single O vacancy in the near-interface region of an amorphous SiO₂/(2̄01)-oriented β-Ga₂O₃ structure, 3.8 Å into the β-Ga₂O₃ layer from interface 2, site with 3 gallium neighbours by DFT-r2SCAN (remark: one site in one model; the same calculation in HSE06 missed its lab check) => transition level above valence band of β-Ga2O3 (+2/0) 1.79 eV
single O vacancy in the near-interface region of an amorphous Al₂O₃/(2̄01)-oriented β-Ga₂O₃ structure, distance to interface 1 = 3.4 Å, in a-Al₂O₃, Al coordination number 3 by HISS (remark: one site in one model; a metastable level in HSE06; a lower structure may be missing; the same calculation in HSE06 missed its lab check) => transition level above valence band of β-Ga2O3 (+2/+1) 5.29 eV